Cs2CaZn2S4 in C2/m, +2% axial strain in the [010] direction; DSH+SOC; calculated bandgap: 4.48 eV
Ga3Al2N2P3 in Cm; HSE06; calculated bandgap: 0.92 eV
Ba3ZrTi2O9 in Amm2; HSE06; calculated bandgap: 3.57 eV
ordered Al0.75Ga0.25GeSe in Pm; LDA; calculated bandgap: 0.51 eV
Ti4Ni5Ga in P4/mmm; TPSS; calculated bandgap: 0.00 eV
Li9NTe3 in Pm-3m; HSEsol; calculated bandgap: 2.61 eV
CaAu2Si2 in I4/mmm; revTPSS; calculated bandgap: 0.00 eV
AlBrI2 in P-1, under 4 GPa; rev-vdW-DF2; calculated bandgap: 2.17 eV
Ti2CuAl2 in I4mm, -1% biaxial strain in the (001) plane; PBEsol; calculated bandgap: 0.00 eV
ordered CoPdSb0.5As0.5 in P4mm; HSE06; calculated bandgap: 0.00 eV
MgNiPt3S5O3 in Cm; r2SCAN+rVV10; calculated bandgap: 0.00 eV
IrNi3Cu3 in I4mm; r2SCAN; calculated bandgap: 0.00 eV
CIn4Cl6O in R3m; DD-PBE0; calculated bandgap: 3.53 eV
Sr2Bi2O7 in C2/m; HSE06; calculated bandgap: 2.78 eV
Pd2AuTe6 in P-31m, 33% unlike-species pairs, P-31m ordering; WC; calculated bandgap: 0.00 eV
C48H26N20 in P-1, under 1.5 GPa; rVV10 (remark: doubtful: the gap is so narrow that the bands may be crossed or inverted); calculated bandgap: 0.06 eV